Computed values

Calculations on rhombohedral AlMo(BO3)2 [R-3] (temperature: 300) with r2SCAN+U (remark: without scattering by spins) yield a lattice thermal conductivity in its best direction at 300 K by the Boltzmann equation in r2SCAN+U of 35.46 W/(m K), a mean lattice thermal conductivity with one isotope of each element at 300 K by the Boltzmann equation in r2SCAN+U of 34.67 W/(m K), a lattice thermal conductivity along a at 300 K by the Boltzmann equation in r2SCAN+U of 35.46 W/(m K), a lattice thermal conductivity along b at 300 K by the Boltzmann equation in r2SCAN+U of 35.46 W/(m K) and a lattice thermal conductivity along c at 300 K by the Boltzmann equation in r2SCAN+U of 27.10 W/(m K).
Calculations on cubic CsRbNi2Cr3O12 [P2_13] (temperature: 300) with r2SCAN+U (remark: without scattering by spins) yield a lattice thermal conductivity in its best direction at 300 K by the Boltzmann equation in r2SCAN+U of 1.04 W/(m K), a mean lattice thermal conductivity with one isotope of each element at 300 K by the Boltzmann equation in r2SCAN+U of 1.04 W/(m K), a lattice thermal conductivity along a at 300 K by the Boltzmann equation in r2SCAN+U of 1.04 W/(m K), a lattice thermal conductivity along b at 300 K by the Boltzmann equation in r2SCAN+U of 1.04 W/(m K) and a lattice thermal conductivity along c at 300 K by the Boltzmann equation in r2SCAN+U of 1.04 W/(m K).
Calculations on rhombohedral ZnNi(BO3)2 [R-3] (temperature: 300) with r2SCAN+U yield a lattice thermal conductivity in its best direction at 300 K by the Boltzmann equation in r2SCAN+U of 16.30 W/(m K), a mean lattice thermal conductivity with one isotope of each element at 300 K by the Boltzmann equation in r2SCAN+U of 14.78 W/(m K), a share of the heat-carrying phonons' scattering that is by four-phonon collisions at 300 K by the Boltzmann equation in r2SCAN+U of 6.8 %, a free path beyond which half of the heat is carried at 300 K by the Boltzmann equation in r2SCAN+U of 42.8 nm, a lattice thermal conductivity along a at 300 K by the Boltzmann equation in r2SCAN+U of 16.30 W/(m K) and a lattice thermal conductivity along b at 300 K by the Boltzmann equation in r2SCAN+U of 16.30 W/(m K).
With r2SCAN+U, we obtain for tetragonal NbVO5 [P4/n] (temperature: 300) a lattice thermal conductivity in its best direction at 300 K by the Boltzmann equation in r2SCAN+U of 5.47 W/(m K), a mean lattice thermal conductivity with one isotope of each element at 300 K by the Boltzmann equation in r2SCAN+U of 4.68 W/(m K), a share of the heat-carrying phonons' scattering that is by four-phonon collisions at 300 K by the Boltzmann equation in r2SCAN+U of 12.2 %, a free path beyond which half of the heat is carried at 300 K by the Boltzmann equation in r2SCAN+U of 15.6 nm, a lattice thermal conductivity along a at 300 K by the Boltzmann equation in r2SCAN+U of 5.47 W/(m K) and a lattice thermal conductivity along b at 300 K by the Boltzmann equation in r2SCAN+U of 5.47 W/(m K).
Calculations on tetragonal TaVO4 [I4_1md] (temperature: 300) with r2SCAN+U (remark: without scattering by spins) yield a lattice thermal conductivity in its best direction at 300 K by the Boltzmann equation in r2SCAN+U of 11.52 W/(m K), a mean lattice thermal conductivity with one isotope of each element at 300 K by the Boltzmann equation in r2SCAN+U of 11.24 W/(m K), a lattice thermal conductivity along a at 300 K by the Boltzmann equation in r2SCAN+U of 11.52 W/(m K), a lattice thermal conductivity along b at 300 K by the Boltzmann equation in r2SCAN+U of 11.52 W/(m K) and a lattice thermal conductivity along c at 300 K by the Boltzmann equation in r2SCAN+U of 10.66 W/(m K).
With r2SCAN+U+rVV10, we obtain for monoclinic Hg2WO4 [C2/c] (temperature: 300) a lattice thermal conductivity in its best direction at 300 K by the Boltzmann equation in r2SCAN+U of 4.07 W/(m K), a mean lattice thermal conductivity with one isotope of each element at 300 K by the Boltzmann equation in r2SCAN+U of 2.29 W/(m K), a share of the heat-carrying phonons' scattering that is by four-phonon collisions at 300 K by the Boltzmann equation in r2SCAN+U of 18.2 %, a free path beyond which half of the heat is carried at 300 K by the Boltzmann equation in r2SCAN+U of 20.7 nm, a lattice thermal conductivity along a at 300 K by the Boltzmann equation in r2SCAN+U of 2.29 W/(m K) and a lattice thermal conductivity along b at 300 K by the Boltzmann equation in r2SCAN+U of 1.00 W/(m K).
With r2SCAN+U, we obtain for rhombohedral MnGe(BO3)2 [R-3] (temperature: 300) (remark: without scattering by spins) a lattice thermal conductivity in its best direction at 300 K by the Boltzmann equation in r2SCAN+U of 14.84 W/(m K), a mean lattice thermal conductivity with one isotope of each element at 300 K by the Boltzmann equation in r2SCAN+U of 13.18 W/(m K), a lattice thermal conductivity along a at 300 K by the Boltzmann equation in r2SCAN+U of 14.84 W/(m K), a lattice thermal conductivity along b at 300 K by the Boltzmann equation in r2SCAN+U of 14.84 W/(m K) and a lattice thermal conductivity along c at 300 K by the Boltzmann equation in r2SCAN+U of 9.23 W/(m K).
Calculations on hexagonal Cs4Cu6O5 [P-62c] (temperature: 300) with r2SCAN+U yield a lattice thermal conductivity in its best direction at 300 K by the Boltzmann equation in r2SCAN+U of 0.38 W/(m K), a mean lattice thermal conductivity with one isotope of each element at 300 K by the Boltzmann equation in r2SCAN+U of 0.32 W/(m K), a share of the heat-carrying phonons' scattering that is by four-phonon collisions at 300 K by the Boltzmann equation in r2SCAN+U of 30.0 %, a free path beyond which half of the heat is carried at 300 K by the Boltzmann equation in r2SCAN+U of 1.2 nm, a lattice thermal conductivity along a at 300 K by the Boltzmann equation in r2SCAN+U of 0.29 W/(m K) and a lattice thermal conductivity along b at 300 K by the Boltzmann equation in r2SCAN+U of 0.29 W/(m K).
With r2SCAN+U, we obtain for tetragonal TiTaO4 [P-42_1m] (temperature: 300) (remark: without scattering by spins) a lattice thermal conductivity in its best direction at 300 K by the Boltzmann equation in r2SCAN+U of 10.82 W/(m K), a mean lattice thermal conductivity with one isotope of each element at 300 K by the Boltzmann equation in r2SCAN+U of 10.28 W/(m K), a lattice thermal conductivity along a at 300 K by the Boltzmann equation in r2SCAN+U of 10.82 W/(m K), a lattice thermal conductivity along b at 300 K by the Boltzmann equation in r2SCAN+U of 10.82 W/(m K) and a lattice thermal conductivity along c at 300 K by the Boltzmann equation in r2SCAN+U of 9.10 W/(m K).
Calculations on delafossite CuGaO2 [R-3m] (temperature: 300) with r2SCAN+U yield a lattice thermal conductivity in its best direction at 300 K by the Boltzmann equation in r2SCAN+U of 41.82 W/(m K), a mean lattice thermal conductivity with one isotope of each element at 300 K by the Boltzmann equation in r2SCAN+U of 30.44 W/(m K), a share of the heat-carrying phonons' scattering that is by four-phonon collisions at 300 K by the Boltzmann equation in r2SCAN+U of 12.6 %, a free path beyond which half of the heat is carried at 300 K by the Boltzmann equation in r2SCAN+U of 132.6 nm, a lattice thermal conductivity along a at 300 K by the Boltzmann equation in r2SCAN+U of 23.94 W/(m K) and a lattice thermal conductivity along b at 300 K by the Boltzmann equation in r2SCAN+U of 23.94 W/(m K).
With r2SCAN+U, we obtain for tetragonal MgNiO2 [I4_1/amd] (temperature: 300) (remark: without scattering by spins) a lattice thermal conductivity in its best direction at 300 K by the Boltzmann equation in r2SCAN+U of 37.44 W/(m K), a mean lattice thermal conductivity with one isotope of each element at 300 K by the Boltzmann equation in r2SCAN+U of 37.64 W/(m K), a lattice thermal conductivity along a at 300 K by the Boltzmann equation in r2SCAN+U of 37.44 W/(m K), a lattice thermal conductivity along b at 300 K by the Boltzmann equation in r2SCAN+U of 37.44 W/(m K) and a lattice thermal conductivity along c at 300 K by the Boltzmann equation in r2SCAN+U of 34.96 W/(m K).
With r2SCAN+U, we obtain for delafossite LaCuO2 [R-3m] (temperature: 300) a lattice thermal conductivity in its best direction at 300 K by the Boltzmann equation in r2SCAN+U of 22.32 W/(m K), a mean lattice thermal conductivity with one isotope of each element at 300 K by the Boltzmann equation in r2SCAN+U of 16.56 W/(m K), a share of the heat-carrying phonons' scattering that is by four-phonon collisions at 300 K by the Boltzmann equation in r2SCAN+U of 14.1 %, a free path beyond which half of the heat is carried at 300 K by the Boltzmann equation in r2SCAN+U of 194.1 nm, a lattice thermal conductivity along a at 300 K by the Boltzmann equation in r2SCAN+U of 13.58 W/(m K) and a lattice thermal conductivity along b at 300 K by the Boltzmann equation in r2SCAN+U of 13.58 W/(m K).
Calculations on monoclinic Nd7Mn9O28 [Pm] (temperature: 300) with r2SCAN+U (remark: without scattering by spins) yield a lattice thermal conductivity in its best direction at 300 K by the Boltzmann equation in r2SCAN+U of 2.66 W/(m K), a mean lattice thermal conductivity with one isotope of each element at 300 K by the Boltzmann equation in r2SCAN+U of 2.26 W/(m K), a lattice thermal conductivity along a at 300 K by the Boltzmann equation in r2SCAN+U of 2.45 W/(m K), a lattice thermal conductivity along b at 300 K by the Boltzmann equation in r2SCAN+U of 2.11 W/(m K) and a lattice thermal conductivity along c at 300 K by the Boltzmann equation in r2SCAN+U of 2.19 W/(m K).
With r2SCAN+U, we obtain for orthorhombic AgCu3O2 [Ibam] (temperature: 300) a lattice thermal conductivity in its best direction at 300 K by the Boltzmann equation in r2SCAN+U of 1.69 W/(m K), a mean lattice thermal conductivity with one isotope of each element at 300 K by the Boltzmann equation in r2SCAN+U of 1.65 W/(m K), a share of the heat-carrying phonons' scattering that is by four-phonon collisions at 300 K by the Boltzmann equation in r2SCAN+U of 22.7 %, a free path beyond which half of the heat is carried at 300 K by the Boltzmann equation in r2SCAN+U of 2.8 nm, a lattice thermal conductivity along a at 300 K by the Boltzmann equation in r2SCAN+U of 1.67 W/(m K) and a lattice thermal conductivity along b at 300 K by the Boltzmann equation in r2SCAN+U of 1.56 W/(m K).
With r2SCAN+U, we obtain for trigonal NaAgCo2O4 [P-3m1] (temperature: 300) a lattice thermal conductivity in its best direction at 300 K by the Boltzmann equation in r2SCAN+U of 59.63 W/(m K), a mean lattice thermal conductivity with one isotope of each element at 300 K by the Boltzmann equation in r2SCAN+U of 44.53 W/(m K), a share of the heat-carrying phonons' scattering that is by four-phonon collisions at 300 K by the Boltzmann equation in r2SCAN+U of 8.3 %, a free path beyond which half of the heat is carried at 300 K by the Boltzmann equation in r2SCAN+U of 52.4 nm, a lattice thermal conductivity along a at 300 K by the Boltzmann equation in r2SCAN+U of 59.63 W/(m K) and a lattice thermal conductivity along b at 300 K by the Boltzmann equation in r2SCAN+U of 59.63 W/(m K).
Calculations on tetragonal CuO [P4_2/mmc] (temperature: 300) with r2SCAN+U (remark: without scattering by spins) yield a lattice thermal conductivity in its best direction at 300 K by the Boltzmann equation in r2SCAN+U of 69.06 W/(m K), a mean lattice thermal conductivity with one isotope of each element at 300 K by the Boltzmann equation in r2SCAN+U of 58.57 W/(m K), a lattice thermal conductivity along a at 300 K by the Boltzmann equation in r2SCAN+U of 69.06 W/(m K), a lattice thermal conductivity along b at 300 K by the Boltzmann equation in r2SCAN+U of 69.06 W/(m K) and a lattice thermal conductivity along c at 300 K by the Boltzmann equation in r2SCAN+U of 32.54 W/(m K). When CuO (C2/c) is measured, the thermal conductivity is 13.5 W/(m K) (298 K) and the thermal conductivity is 17.7 W/(m K) (ceramic, 311 K, bulk density 6.76 g/cm3).
Calculations on monoclinic Gd3BiTi4O14 [P2_1] (temperature: 300) with r2SCAN+U (remark: without scattering by spins) yield a lattice thermal conductivity in its best direction at 300 K by the Boltzmann equation in r2SCAN+U of 3.17 W/(m K), a mean lattice thermal conductivity with one isotope of each element at 300 K by the Boltzmann equation in r2SCAN+U of 2.63 W/(m K), a lattice thermal conductivity along a at 300 K by the Boltzmann equation in r2SCAN+U of 3.17 W/(m K), a lattice thermal conductivity along b at 300 K by the Boltzmann equation in r2SCAN+U of 2.76 W/(m K) and a lattice thermal conductivity along c at 300 K by the Boltzmann equation in r2SCAN+U of 1.97 W/(m K).
With r2SCAN+U, we obtain for triclinic Cu2AsO4 [P-1] (temperature: 300) (remark: without scattering by spins) a lattice thermal conductivity in its best direction at 300 K by the Boltzmann equation in r2SCAN+U of 1.44 W/(m K), a mean lattice thermal conductivity with one isotope of each element at 300 K by the Boltzmann equation in r2SCAN+U of 1.07 W/(m K), a lattice thermal conductivity along a at 300 K by the Boltzmann equation in r2SCAN+U of 1.19 W/(m K), a lattice thermal conductivity along b at 300 K by the Boltzmann equation in r2SCAN+U of 0.99 W/(m K) and a lattice thermal conductivity along c at 300 K by the Boltzmann equation in r2SCAN+U of 0.95 W/(m K).
Calculations on orthorhombic LiW3O5N [Cmc2_1] (temperature: 300) with r2SCAN+U yield a lattice thermal conductivity in its best direction at 300 K by the Boltzmann equation in r2SCAN+U of 17.41 W/(m K), a mean lattice thermal conductivity with one isotope of each element at 300 K by the Boltzmann equation in r2SCAN+U of 11.32 W/(m K), a share of the heat-carrying phonons' scattering that is by four-phonon collisions at 300 K by the Boltzmann equation in r2SCAN+U of 24.8 %, a free path beyond which half of the heat is carried at 300 K by the Boltzmann equation in r2SCAN+U of 37.7 nm, a lattice thermal conductivity along a at 300 K by the Boltzmann equation in r2SCAN+U of 15.95 W/(m K) and a lattice thermal conductivity along b at 300 K by the Boltzmann equation in r2SCAN+U of 17.41 W/(m K).
With r2SCAN+U, we obtain for KCoMn2O6 [P-31m] (temperature: 300) (remark: without scattering by spins) a lattice thermal conductivity in its best direction at 300 K by the Boltzmann equation in r2SCAN+U of 35.44 W/(m K), a mean lattice thermal conductivity with one isotope of each element at 300 K by the Boltzmann equation in r2SCAN+U of 24.37 W/(m K), a lattice thermal conductivity along a at 300 K by the Boltzmann equation in r2SCAN+U of 35.44 W/(m K), a lattice thermal conductivity along b at 300 K by the Boltzmann equation in r2SCAN+U of 35.44 W/(m K) and a lattice thermal conductivity along c at 300 K by the Boltzmann equation in r2SCAN+U of 2.02 W/(m K).
Calculations on AlW(BO3)2 [R-3] (temperature: 300, grain: 20) with r2SCAN+U (remark: without scattering by spins) yield a lattice thermal conductivity in its best direction at 300 K by the Boltzmann equation in r2SCAN+U of 32.76 W/(m K), a mean lattice thermal conductivity with one isotope of each element at 300 K by the Boltzmann equation in r2SCAN+U of 30.50 W/(m K), a lattice thermal conductivity along a at 300 K by the Boltzmann equation in r2SCAN+U of 32.76 W/(m K), a lattice thermal conductivity along b at 300 K by the Boltzmann equation in r2SCAN+U of 32.76 W/(m K) and a lattice thermal conductivity along c at 300 K by the Boltzmann equation in r2SCAN+U of 23.83 W/(m K).
With r2SCAN+U+rVV10, we obtain for cubic BeCo2O4 [Fd-3m] (temperature: 300) a lattice thermal conductivity in its best direction at 300 K by the Boltzmann equation in r2SCAN+U of 88.83 W/(m K), a mean lattice thermal conductivity with one isotope of each element at 300 K by the Boltzmann equation in r2SCAN+U of 89.02 W/(m K), a share of the heat-carrying phonons' scattering that is by four-phonon collisions at 300 K by the Boltzmann equation in r2SCAN+U of 2.0 %, a free path beyond which half of the heat is carried at 300 K by the Boltzmann equation in r2SCAN+U of 130.1 nm, a lattice thermal conductivity along a at 300 K by the Boltzmann equation in r2SCAN+U of 88.83 W/(m K) and a lattice thermal conductivity along b at 300 K by the Boltzmann equation in r2SCAN+U of 88.83 W/(m K).
Calculations on tetragonal Al2WO6 [P4_2/mnm] (temperature: 300) with r2SCAN+U yield a lattice thermal conductivity in its best direction at 300 K by the Boltzmann equation in r2SCAN+U of 15.78 W/(m K), a mean lattice thermal conductivity with one isotope of each element at 300 K by the Boltzmann equation in r2SCAN+U of 15.45 W/(m K), a share of the heat-carrying phonons' scattering that is by four-phonon collisions at 300 K by the Boltzmann equation in r2SCAN+U of 3.0 %, a free path beyond which half of the heat is carried at 300 K by the Boltzmann equation in r2SCAN+U of 64.8 nm, a lattice thermal conductivity along a at 300 K by the Boltzmann equation in r2SCAN+U of 15.78 W/(m K) and a lattice thermal conductivity along b at 300 K by the Boltzmann equation in r2SCAN+U of 15.78 W/(m K).
Calculations on orthorhombic MnPdPt2O6 [Cmmm] (temperature: 300) with r2SCAN+U (remark: without scattering by spins) yield a lattice thermal conductivity in its best direction at 300 K by the Boltzmann equation in r2SCAN+U of 39.39 W/(m K), a mean lattice thermal conductivity with one isotope of each element at 300 K by the Boltzmann equation in r2SCAN+U of 29.26 W/(m K), a lattice thermal conductivity along a at 300 K by the Boltzmann equation in r2SCAN+U of 27.08 W/(m K), a lattice thermal conductivity along b at 300 K by the Boltzmann equation in r2SCAN+U of 19.67 W/(m K) and a lattice thermal conductivity along c at 300 K by the Boltzmann equation in r2SCAN+U of 39.39 W/(m K).
With r2SCAN+U, we obtain for orthorhombic CsNi2CoO6 [Cmcm] (temperature: 300) a lattice thermal conductivity in its best direction at 300 K by the Boltzmann equation in r2SCAN+U of 81.48 W/(m K), a mean lattice thermal conductivity with one isotope of each element at 300 K by the Boltzmann equation in r2SCAN+U of 55.28 W/(m K), a share of the heat-carrying phonons' scattering that is by four-phonon collisions at 300 K by the Boltzmann equation in r2SCAN+U of 5.7 %, a free path beyond which half of the heat is carried at 300 K by the Boltzmann equation in r2SCAN+U of 64.2 nm, a lattice thermal conductivity along a at 300 K by the Boltzmann equation in r2SCAN+U of 68.01 W/(m K) and a lattice thermal conductivity along b at 300 K by the Boltzmann equation in r2SCAN+U of 81.48 W/(m K).
With r2SCAN+U, we obtain for cubic ZnNi3O4 [Pm-3m] (temperature: 300, grain: 20) (remark: without scattering by spins) a lattice thermal conductivity in its best direction at 300 K by the Boltzmann equation in r2SCAN+U of 28.42 W/(m K), a mean lattice thermal conductivity with one isotope of each element at 300 K by the Boltzmann equation in r2SCAN+U of 29.06 W/(m K), a lattice thermal conductivity along a at 300 K by the Boltzmann equation in r2SCAN+U of 28.42 W/(m K), a lattice thermal conductivity along b at 300 K by the Boltzmann equation in r2SCAN+U of 28.42 W/(m K) and a lattice thermal conductivity along c at 300 K by the Boltzmann equation in r2SCAN+U of 28.42 W/(m K).
With r2SCAN+U, we obtain for CuPd3O4 [Pnnm] (temperature: 300) (remark: without scattering by spins) a lattice thermal conductivity in its best direction at 300 K by the Boltzmann equation in r2SCAN+U of 56.73 W/(m K), a mean lattice thermal conductivity with one isotope of each element at 300 K by the Boltzmann equation in r2SCAN+U of 59.15 W/(m K), a lattice thermal conductivity along a at 300 K by the Boltzmann equation in r2SCAN+U of 53.38 W/(m K), a lattice thermal conductivity along b at 300 K by the Boltzmann equation in r2SCAN+U of 53.45 W/(m K) and a lattice thermal conductivity along c at 300 K by the Boltzmann equation in r2SCAN+U of 56.73 W/(m K).
With r2SCAN+U, we obtain for 2H-CuScO2 [P63/mmc] (temperature: 300) a lattice thermal conductivity in its best direction at 300 K by the Boltzmann equation in r2SCAN+U of 37.42 W/(m K), a mean lattice thermal conductivity with one isotope of each element at 300 K by the Boltzmann equation in r2SCAN+U of 27.99 W/(m K), a share of the heat-carrying phonons' scattering that is by four-phonon collisions at 300 K by the Boltzmann equation in r2SCAN+U of 11.1 %, a free path beyond which half of the heat is carried at 300 K by the Boltzmann equation in r2SCAN+U of 95.7 nm, a lattice thermal conductivity along a at 300 K by the Boltzmann equation in r2SCAN+U of 22.13 W/(m K) and a lattice thermal conductivity along b at 300 K by the Boltzmann equation in r2SCAN+U of 22.13 W/(m K).
Calculations on tetragonal Cd2NiO4 [P4_122] (temperature: 300) with r2SCAN+U yield a lattice thermal conductivity in its best direction at 300 K by the Boltzmann equation in r2SCAN+U of 4.46 W/(m K), a mean lattice thermal conductivity with one isotope of each element at 300 K by the Boltzmann equation in r2SCAN+U of 4.20 W/(m K), a share of the heat-carrying phonons' scattering that is by four-phonon collisions at 300 K by the Boltzmann equation in r2SCAN+U of 8.3 %, a free path beyond which half of the heat is carried at 300 K by the Boltzmann equation in r2SCAN+U of 71.3 nm, a lattice thermal conductivity along a at 300 K by the Boltzmann equation in r2SCAN+U of 4.01 W/(m K) and a lattice thermal conductivity along b at 300 K by the Boltzmann equation in r2SCAN+U of 4.01 W/(m K).
Calculations on monoclinic AlWO4 [C2/m] (temperature: 300) with r2SCAN+U yield a lattice thermal conductivity in its best direction at 300 K by the Boltzmann equation in r2SCAN+U of 44.53 W/(m K), a mean lattice thermal conductivity with one isotope of each element at 300 K by the Boltzmann equation in r2SCAN+U of 33.10 W/(m K), a share of the heat-carrying phonons' scattering that is by four-phonon collisions at 300 K by the Boltzmann equation in r2SCAN+U of 2.0 %, a free path beyond which half of the heat is carried at 300 K by the Boltzmann equation in r2SCAN+U of 73.0 nm, a lattice thermal conductivity along a at 300 K by the Boltzmann equation in r2SCAN+U of 25.69 W/(m K) and a lattice thermal conductivity along b at 300 K by the Boltzmann equation in r2SCAN+U of 44.53 W/(m K).
Calculations on alpha-CoV2O6 (temperature: 300) with r2SCAN+U (remark: without scattering by spins) yield a lattice thermal conductivity in its best direction at 300 K by the Boltzmann equation in r2SCAN+U of 7.15 W/(m K), a mean lattice thermal conductivity with one isotope of each element at 300 K by the Boltzmann equation in r2SCAN+U of 4.83 W/(m K), a lattice thermal conductivity along a at 300 K by the Boltzmann equation in r2SCAN+U of 4.06 W/(m K), a lattice thermal conductivity along b at 300 K by the Boltzmann equation in r2SCAN+U of 7.15 W/(m K) and a lattice thermal conductivity along c at 300 K by the Boltzmann equation in r2SCAN+U of 3.93 W/(m K).
Calculations on Mn2TiO6 [P-31m] (temperature: 300) with r2SCAN+U (remark: without scattering by spins) yield a lattice thermal conductivity in its best direction at 300 K by the Boltzmann equation in r2SCAN+U of 16.86 W/(m K), a mean lattice thermal conductivity with one isotope of each element at 300 K by the Boltzmann equation in r2SCAN+U of 16.11 W/(m K), a lattice thermal conductivity along a at 300 K by the Boltzmann equation in r2SCAN+U of 16.86 W/(m K), a lattice thermal conductivity along b at 300 K by the Boltzmann equation in r2SCAN+U of 16.86 W/(m K) and a lattice thermal conductivity along c at 300 K by the Boltzmann equation in r2SCAN+U of 14.35 W/(m K).